hexagonal CaHgSn (P6₃mc, #186) (structure optimized with r2SCAN) was studied in PBEsol + Boltzmann transport with a constant mean free path (remark: the same calculation in r2SCAN missed its lab check; so anisotropic that a polycrystal's value can lie far from the mean), where its apparent carrier density from the size of the mean Hall coefficient at 295 K equals 0.168 ×10²² cm⁻³ and its Hall mobility at 295 K per nm of mean free path equals 6.21 cm²/(V s).

D019 Mg₃Cd (structure optimized with r2SCAN) was studied in r2SCAN+SOC + Boltzmann transport with a constant mean free path (remark: the same calculation in r2SCAN missed its lab check), where its apparent carrier density from the size of the mean Hall coefficient at 295 K equals 3.03 ×10²² cm⁻³ and its Hall mobility at 295 K per nm of mean free path equals 1.43 cm²/(V s).

Within LAK + Boltzmann transport with a constant mean free path, orthorhombic Ca₂Pd₂Cd (Immm, #71) (r2SCAN-relaxed structure, a < b < c) (remark: the same calculation in r2SCAN missed its lab check) is found to have an apparent carrier density from the size of the mean Hall coefficient at 295 K of 18.0 ×10²² cm⁻³ and a Hall mobility at 295 K per nm of mean free path of 0.245 cm²/(V s).

Within r2SCAN + Boltzmann transport with a constant mean free path, alpha-PdBi2 (C2/m) (r2SCAN structure, axes b < c < a) (remark: this method missed its lab check) is found to have an apparent carrier density from the size of the mean Hall coefficient at 295 K of 2.81 ×10²² cm⁻³ and a Hall mobility at 295 K per nm of mean free path of 1.27 cm²/(V s).

orthorhombic NaBa₂O (Cmme, #67) (structure optimized with r2SCAN, axes chosen so that b > c > a) was studied in r2SCAN + Boltzmann transport with a constant mean free path (remark: this method missed its lab check; without dispersion, so weakly bound layers or chains may lie too far apart; the bands' parts of the mean Hall coefficient nearly cancel, so unequal scattering could change even its sign), where its apparent carrier density from the size of the mean Hall coefficient at 295 K equals 3.56 ×10²² cm⁻³ and its Hall mobility at 295 K per nm of mean free path equals 0.447 cm²/(V s).

tetragonal LaRh₂B₂C (I4/mmm, #139) (structure optimized with r2SCAN) was studied in LAK + Boltzmann transport with a constant mean free path (remark: the same calculation in r2SCAN missed its lab check), where its apparent carrier density from the size of the mean Hall coefficient at 295 K equals 3.30 ×10²² cm⁻³ and its Hall mobility at 295 K per nm of mean free path equals 1.27 cm²/(V s).

Within LAK + Boltzmann transport with a constant mean free path, NiAs-type IrSb (structure optimized with r2SCAN) (remark: the same calculation in r2SCAN missed its lab check; the lattice has imaginary phonons at 295 K in one or more functionals) is found to have an apparent carrier density from the size of the mean Hall coefficient at 295 K of 31.7 ×10²² cm⁻³ and a Hall mobility at 295 K per nm of mean free path of 0.196 cm²/(V s).

Within PBEsol + Boltzmann transport with a constant mean free path, tetragonal Sr₂Cu₆P₅ (I4/mmm, #139) (structure optimized with r2SCAN) (remark: the same calculation in r2SCAN missed its lab check) is found to have an apparent carrier density from the size of the mean Hall coefficient at 295 K of 0.799 ×10²² cm⁻³ and a Hall mobility at 295 K per nm of mean free path of 2.84 cm²/(V s).

Within r2SCAN + Boltzmann transport with a constant mean free path, Nb5Ni4P4 (I4/m) (r2SCAN structure) (remark: this method missed its lab check) is found to have an apparent carrier density from the size of the mean Hall coefficient at 295 K of 3.52 ×10²² cm⁻³ and a Hall mobility at 295 K per nm of mean free path of 0.756 cm²/(V s).

NaTl-type LiCd (Fd-3m) (r2SCAN structure) was studied in LAK + Boltzmann transport with a constant mean free path (remark: the same calculation in r2SCAN missed its lab check), where its apparent carrier density from the size of the mean Hall coefficient at 295 K equals 9.20 ×10²² cm⁻³ and its Hall mobility at 295 K per nm of mean free path equals 0.678 cm²/(V s).

Within PBEsol + Boltzmann transport with a constant mean free path, NiAs-type RhBi (P63/mmc) (r2SCAN structure) (remark: the same calculation in r2SCAN missed its lab check; the lattice has imaginary phonons at 295 K in one or more functionals; the mean Hall coefficient's sign depends on the scattering that is assumed) is found to have an apparent carrier density from the size of the mean Hall coefficient at 295 K of 121 ×10²² cm⁻³ and a Hall mobility at 295 K per nm of mean free path of 0.0562 cm²/(V s).

orthorhombic NiBi₃ (Pnma, #62) (relaxed using the r2SCAN functional, b the shortest axis and c the longest) was studied in r2SCAN+SOC + Boltzmann transport with a constant mean free path (remark: the same calculation in r2SCAN missed its lab check; without dispersion, so weakly bound layers or chains may lie too far apart; so anisotropic that a polycrystal's value can lie far from the mean), where its apparent carrier density from the size of the mean Hall coefficient at 295 K equals 2.65 ×10²² cm⁻³ and its Hall mobility at 295 K per nm of mean free path equals 0.797 cm²/(V s).

Within HSE06 + Boltzmann transport with a constant mean free path, cubic ZrH₂ (structure optimized with r2SCAN) (remark: the same calculation in r2SCAN missed its lab check; the lattice has imaginary phonons at 295 K in one or more functionals) is found to have an apparent carrier density from the size of the mean Hall coefficient at 295 K of 2.91 ×10²² cm⁻³ and a Hall mobility at 295 K per nm of mean free path of 1.60 cm²/(V s).

Within r2SCAN + Boltzmann transport with a constant mean free path, Li2Tl (Cmcm) (r2SCAN structure, axes a < c < b) (remark: this method missed its lab check) is found to have an apparent carrier density from the size of the mean Hall coefficient at 295 K of 3.47 ×10²² cm⁻³ and a Hall mobility at 295 K per nm of mean free path of 1.23 cm²/(V s).

Within r2SCAN+SOC + Boltzmann transport with a constant mean free path, tetragonal Nb₅Pd₄As₄ (I4/m, #87) (structure optimized with r2SCAN) (remark: the same calculation in r2SCAN missed its lab check) is found to have an apparent carrier density from the size of the mean Hall coefficient at 295 K of 1.65 ×10²² cm⁻³ and a Hall mobility at 295 K per nm of mean free path of 1.45 cm²/(V s).

Within r2SCAN+SOC + Boltzmann transport with a constant mean free path, tetragonal YGa₆ (P4/nbm, #125) (structure optimized with r2SCAN) (remark: the same calculation in r2SCAN missed its lab check; so anisotropic that a polycrystal's value can lie far from the mean) is found to have an apparent carrier density from the size of the mean Hall coefficient at 295 K of 1.86 ×10²² cm⁻³ and a Hall mobility at 295 K per nm of mean free path of 1.30 cm²/(V s).